r2SCAN gives the (110) facet of tetragonal Ru₄IrNiAl₄ in P4mm (6.2 Å thick) a surface energy per unit area of 2.38 J m-2.
LDA predicts that the (100) surface of SrPdAuSn2 in P4/nmm (7.0 Å film) (remark: doubtful: it includes the strain energy of another functional's geometry) has a surface energy per unit area of 1.07 J m-2.
PBEsol gives the (100) facet of tetragonal PbTe₃ in P4/nmm (6.7 Å thick) a surface energy per unit area of 0.33 J m-2.
PBEsol gives the (100) facet of tetragonal TiNi₂Si₂ in P4/nmm (7.1 Å thick) a surface energy per unit area of 2.17 J m-2.
MACE-MPA-0 (machine-learned potential) gives the (100) facet of orthorhombic dicobalt nitride in Pnnm (10.6 Å thick) a surface energy per unit area of 1.55 J m-2.
r2SCAN+rVV10 predicts that the (110) surface of YAg2In in Fm-3m (7.3 Å film) has a surface energy per unit area of 1.31 J m-2.
In experiments on CaF2 (Fm-3m), the surface energy is 0.45 J/m² (experimental). r2SCAN+D4 gives the (311) facet of cubic calcium fluoride in Fm-3m (9.8 Å thick) a surface energy per unit area of 1.15 J m-2.
optB88-vdW predicts that the (100) facet of tetragonal LaNiRuGe₂ in I-4m2 (8.1 Å thick) (remark: doubtful: it includes the strain energy of another functional's geometry) has a surface energy per unit area of 1.51 J m-2.
PBEsol predicts that the (010) facet of orthorhombic V₂TiMoO₈ in Cmm2 (9.9 Å thick) has a surface energy per unit area of 0.60 J m-2.
r2SCAN gives the (001) facet of monoclinic CoVO₄ in C2/m (17.8 Å thick) a surface energy per unit area of 1.00 J m-2.
r2SCAN+SOC predicts that the (001) facet of orthorhombic IrGe₄ in Ccce (11.4 Å thick) (remark: doubtful: it includes the strain energy of another functional's geometry) has a surface energy per unit area of 1.13 J m-2.
r2SCAN+rVV10 gives the (10-10) facet of trigonal Ni₂AuCuSn₄ in P-3m1 (10.5 Å thick) (remark: doubtful: it includes the strain energy of another functional's geometry) a surface energy per unit area of 1.24 J m-2.
HSE06 predicts that the (100) facet of monoclinic Ti₂TaMo₆ in C2/m (7.7 Å thick) (remark: doubtful: it includes the strain energy of another functional's geometry) has a surface energy per unit area of 3.07 J m-2.
LDA predicts that the (001) surface of Ti2ZnN in Cmcm (4.1 Å film) has a surface energy per unit area of 2.27 J m-2.
PBEsol gives the (100) surface of Cs2GeI4 in I4/mmm (5.8 Å film) a surface energy per unit area of 0.11 J m-2.
MACE-MPA-0 (machine-learned potential) predicts that the (100) facet of monoclinic Ta₄W₄Mo₃ in C2/m (14.3 Å thick) has a surface energy per unit area of 3.21 J m-2.
PET-MAD-S 1.6 (machine-learned potential) gives the (010) facet of monoclinic tantalum diarsenide in C2/m (10.1 Å thick) a surface energy per unit area of 1.79 J m-2.
PBEsol gives the (11-20) facet of trigonal MoRuIrO₆ in P3m1 (6.9 Å thick) (remark: doubtful) a surface energy per unit area of 1.45 J m-2.
r2SCAN+rVV10+SOC gives the (10-10) surface of LaRuZn in P-62m (12.0 Å film) a surface energy per unit area of 1.34 J m-2.
MEAM (force field) gives the (10-10) surface of FeCo3 in P-3m1 (4.2 Å film) a surface energy per unit area of 2.01 J m-2.
PBEsol predicts that the (11-20) surface of K4BeP2 in R-3m (5.5 Å film) has a surface energy per unit area of 0.26 J m-2.
vdW-DF2 gives the (11-20) facet of rhombohedral YNi₂CuGa₄ in R-3m (4.1 Å thick) (remark: doubtful: it includes the strain energy of another functional's geometry) a surface energy per unit area of 0.68 J m-2.
HSE06 predicts that the (010) facet of orthorhombic ordered InP₀.₅As₀.₅ in Pmc2₁ (7.3 Å thick) has a surface energy per unit area of 0.48 J m-2.
SevenNet-0 (machine-learned potential) gives the (100) surface of SrO2 in Immm (14.7 Å film) a surface energy per unit area of 0.71 J m-2.